compound  case  theory  remark  isotropic ¹¹⁹Sn hyperfine coupling a [MHz]  axial ¹¹⁹Sn hyperfine coupling b (A∥ = a + 2b) [MHz]
tetragonal rutile tin dioxide  pair made of substitutional indium on the tin site and substitutional indium on the tin site (In_Sn–In_Sn), charge +1, spin 3/2, about C1 symmetry, nucleus: Sn with 6 O at 2.00 to 2.13 Å, 2.13 Å from the atom with the most spin  HSE  a lower, rearranged state exists; a state with opposed spins is lower; the ground state is unsure; the isotropic part lacks core polarization  48.3  1.97